Calculated properties

Crystal & Space group & Method & States at the Fermi level per eV per atom of its element (Ti 3d) & States at the Fermi level per eV per atom of its element (Pt 5d) & States at the Fermi level per eV per atom of its element (Si 3p) \\
\hline
Ti2PtSi2 & C2/m & DFT-r2SCAN & 1.11 & 0.23 & 0.13 \\